With DFT-r2SCAN, we obtain for the IrCuGa3 (11-20) surface (P3m1) a work function of 4.82 eV.